Formula	System	Theory	Remark	Result
the reaction Mo(C6H6)* → Mo(cyclo[CCHCHCHCHCH])* + H* on Si-terminated tetragonal MoSi2(112)	-	RPBE//rev-vdW-DF2	-	intrinsic activation energy of the surface step, from the adsorbed reactant 1.96 eV
amorphous indium gallium zinc oxide with an atomic ratio of In:Ga:Zn = 2:3:1	Ga atom (bonded to 4 O; 3.17 Å from the defect) at interstitial H (charge +1; as a hydroxyl; nearest metals Ga at 2.4 Å, In at 2.6 Å, In at 2.9 Å, Zn at 3.0 Å and Ga at 3.1 Å)	LAK on r2SCAN geometries	such values missed their lab check; a learned potential made the glass; includes a lasting rearrangement of the glass	⁷¹Ga NMR quadrupolar coupling parameter C_Q 21.1 MHz